Calculated properties

Task: estimate the r²SCAN result for perovskite BaZrS₃ [Pnma, No. 62].
Answer: volume 25 Å³/atom

Q: What does r²SCAN give for CuPtO2 [C2/m]?
A: The energy of formation is -0.4 eV/atom.